First-principles data

According to r2SCAN meta-GGA, SrTaN2 in P2_1/m, #11 has a density of 7.98 g cm⁻³, a cohesive energy per atom of 6.07 eV atom⁻¹ and a density of states at the Fermi level of 0.271 per eV per atom. At the HSE06+D3 level, Ba5O4(OH)2 in P-3m1 shows a formation energy from the elements of -2.4 eV atom⁻¹. According to r2SCAN+rVV10, germanium diphosphide in P-42_1m, #113 has a me* of 0.31 m0. At the r2SCAN+rVV10, for the best-conducting or the mean polarisation level, ditantalum silicide in I4/mcm, #140 (remark: above a zero of ε1 at 1.60 eV that is too damped to count) shows a lowest plasmon energy for the electric field along the most conductive direction or averaged over directions of 21.68 eV. At the linear response in r2SCAN level, LiRh3H8 in Pm-3m shows an electron-phonon mass enhancement parameter λ at the r2SCAN level of 1.24. At the r2SCAN meta-GGA level, Sr3PbO4 in Fmm2, #42 shows a hole effective mass in the heaviest direction of 2.207 m0 and an energy separation to the next band at the valence band maximum of 1.97 eV. At the r2SCAN meta-GGA level, Ca3Ir(CN)3 in P63/m shows a computed band gap of 0.9 eV. According to vdW-DF3-opt2, LiMoN2H in P3m1 has an energy of exfoliation of 21.6 meV Å⁻². At the r2SCAN+rVV10 level, Zr2Ir2SbAs in P-4m2 shows a magnetic moment of 0.0 μB per atom. At the linear response in PBEsol level, LiAuSb in F-43m, #216 shows a λ of 0.42. According to r2SCAN meta-GGA, Cs2MgSe2 in Ibam, #72 has a magnetic moment of 0.0 μB per atom. According to DFT (PBEsol), ZrPtSi in Pnma has a mean linear thermal expansion coefficient at 300 K (full QHA, PBEsol) of 8.1 10⁻⁶/K, a magnitude ratio of negative to positive mode contributions to the CTE at 300 K (PBEsol) of 0.0 % and a PBEsol-calculated average linear TEC mismatch with a 8 × 10⁻⁶ K⁻¹ target in the range 300–1000 K of 0.4 10⁻⁶/K. According to Boltzmann equation in PET-MAD, on a structure that the potential relaxed and DFT didn't, Rb2Ag2TiSe4 in P4_2/mcm, #132 (temperature: 300) has a Tr(κL)/3 at 300 K (BTE, ML interatomic potential) of 0.68 W/m-K, a phonon thermal conductivity in the direction of highest conductivity at 300 K from Boltzmann transport calculations with an ML potential of 0.80 W/m-K, a phonon thermal conductivity κph in the direction where it is lowest, from the Boltzmann equation with an ML potential at 300 K of 0.45 W/m-K, a ratio of maximum to minimum directional lattice thermal conductivity at 300 K from the Boltzmann transport equation with a machine learning interatomic potential of 1.76, an average lattice thermal conductivity without isotope scattering at 300 K from the Boltzmann transport equation with a machine-learned interatomic potential of 0.71 W/m-K and an average fractional linewidth Γ/ω at T = 300 K from the phonon BTE with an ML potential of 4.5 %. At the r2SCAN+rVV10 level, CaNbOCl5 in P1, #1 shows a magnetic moment of 0.0 μB per atom. According to r2SCAN+rVV10, NbS2Br2 in P-1 has a formation energy from the elements of -1.0 eV atom⁻¹. According to r2SCAN meta-GGA, YScRu4B4 in F222, #22 has a magnetic moment of 0.0 μB per atom. According to r2SCAN meta-GGA, calcium monocarbide in Immm, #71 has a volume of 17 Å³/atom. At the r2SCAN+rVV10 level, LiHg3 in P63/mmc shows a formation energy from the elements of -0.2 eV atom⁻¹. Measurements on LiHg3 (P63/mmc) find a formation enthalpy of -113 kJ/mol. At the r2SCAN meta-GGA level, Mo2PH in P6_3/mmc, #194 shows a density of 8.10 g cm⁻³, an energy relative to competing phases of -31 meV per atom, a cohesive energy per atom of 4.63 eV atom⁻¹ and a density of states at the Fermi level of 0.29 per eV per atom. At the r2SCAN meta-GGA level, LiSr2Mg7P2 in P4/nmm, #129 shows a magnetic moment of 0.0 μB per atom. At the r2SCAN meta-GGA level, Li2AuBi in Cmcm, #63 shows a formation energy from the elements of -0.5 eV atom⁻¹. According to r2SCAN meta-GGA, CuAl2-type Zr2Ni has a hyperbolic bandwidth of 0.00 eV, a C* of 8, a CIE 1976 lightness (L*) of 83, a CIELAB red–green component of -1, a b* component in CIE L*a*b* color space of 7 and a minimum plasma frequency over polarization directions of 2.67 eV. At the r2SCAN+rVV10 level, Li2HgO2 in I4/mmm shows a computed minimum direct band gap of 3.48 eV. At the Boltzmann equation in PET-MAD (on a structure that the potential relaxed and DFT didn't) level, delafossite CuCoO2 in R-3m (temperature: 300) shows a Tr(κL)/3 at 300 K (BTE, ML interatomic potential) of 99.60 W/m-K, a phonon thermal conductivity in the direction of highest conductivity at 300 K from Boltzmann transport calculations with an ML potential of 105.7 W/m-K, a phonon thermal conductivity κph in the direction where it is lowest, from the Boltzmann equation with an ML potential at 300 K of 96.6 W/m-K, a ratio of maximum to minimum directional lattice thermal conductivity at 300 K from the Boltzmann transport equation with a machine learning interatomic potential of 1.09, an average lattice thermal conductivity without isotope scattering at 300 K from the Boltzmann transport equation with a machine-learned interatomic potential of 102.2 W/m-K and an average fractional linewidth Γ/ω at T = 300 K from the phonon BTE with an ML potential of 2.4 %.